Computed values

r²SCAN gives oxygen vacancy near the a-HfO2/a-InGaZn4O7 interface (at a depth of 0.6 Å in amorphous InGaZn4O7 from interface 1) (remark: one site in one model; shallow levels aren't counted; a nearby site is lower; a lower state of another sort isn't counted; includes a wider rearrangement of the stack; a lower structure may be missing) a charge state stable throughout the band gap of amorphous InGaZn4O7 of 2 e.
HISS gives substitutional Ga on an Al site near the amorphous Al2O3/amorphous InGaZn4O7 interface (0.1 Å from interface 1 in a-InGaZn4O7, coordinated by 5 O) (remark: one site in one model; shallow levels aren't counted) a charge state stable throughout the band gap of amorphous InGaZn4O7 of 0.00 e.